Computed values

* HfWO4 (#7): r²SCAN lattice parameter along the a axis 5.024 Å, lattice parameter b 5.043 Å, cell parameter along the c axis 5.298 Å